Computed values

Zr3WSi2 in Fmm2; hybrid DFT (HSE06) (remark: without LO-TO splitting); maximum zone-center phonon frequency (no LO-TO splitting) 394 cm-1